First-principles data

intermetallic Hf5Mn4Ru (space group P4/mmm); HSE (remark: doubtful: it relaxed to a cell whose proportions differ from the given one's by over 8%); N(E) within ~0.2 eV of E_F: 0.351 states/eV per atom; spin polarization near E_F: -9.76 %; largest atomic spin magnetic moment: 4.373 μ_B
calcium iron bismuth oxide (Ca2FeBiO6) (space group C2/m); GGA-PBEsol (remark: not the ground state); N(E) within ~0.2 eV of E_F: 0.320 states/eV per atom; spin polarization near E_F: -74.24 %; largest atomic spin magnetic moment: 2.318 μ_B
platinum selenide (Pt3Se4) (space group R-3m); r2SCAN+rVV10; N(E) within ~0.2 eV of E_F: 0.308 states/eV per atom
intermetallic CeIrAl4Ga2 (space group P4/mmm), +4.5% shear, axes [110] and [001]; vdW-DF2; N(E) within ~0.2 eV of E_F: 1.243 states/eV per atom; strain energy per atom: 5.909 meV atom⁻¹; shear stress τ: 2.113 GPa
rock-salt TaC (space group Fm-3m), -3.6% biaxial strain in the (111) plane, other dimensions held; rev-vdW-DF2; N(E) within ~0.2 eV of E_F: 0.282 states/eV per atom; average electron speed at the Fermi level: 10.33 10⁵ m/s; strain energy per atom: 77.57 meV atom⁻¹; mean in-plane stress (negative in compression): -33.98 GPa
vanadium rhenium niobium sulfide (VReNbS6) (space group Cm); rev-vdW-DF2; N(E) within ~0.2 eV of E_F: 0.454 states/eV per atom
Sc2Ni3 (space group Cmce); DFT-LDA; N(E) within ~0.2 eV of E_F: 0.749 states/eV per atom
TiCoGe (space group P-62m), +1.6% uniaxial strain along [0001]; GGA-PBEsol; N(E) within ~0.2 eV of E_F: 0.781 states/eV per atom; largest atomic spin magnetic moment: 0.001 μ_B; strain energy per atom: 1.761 meV atom⁻¹; σ (uniaxial, tension positive): 2.853 GPa
intermetallic AgCu5 (space group R32); GGA-PBEsol; N(E) within ~0.2 eV of E_F: 0.329 states/eV per atom
intermetallic Nb3WMo3 (space group Fmm2), -2.25% [010] uniaxial strain, lateral dimensions fixed; r²SCAN; N(E) within ~0.2 eV of E_F: 0.559 states/eV per atom; strain energy per atom: 10.30 meV atom⁻¹; σ (uniaxial, tension positive): -8.721 GPa
TaRh2 (space group Immm); HSE; N(E) within ~0.2 eV of E_F: 0.612 states/eV per atom; average electron speed at the Fermi level: 4.282 10⁵ m/s
intermetallic TaPt6Sn (space group P4/mmm), -4.5% (001) biaxial strain; OFR2; N(E) within ~0.2 eV of E_F: 0.627 states/eV per atom; strain energy per atom: 80.30 meV atom⁻¹; mean in-plane stress (negative in compression): -19.43 GPa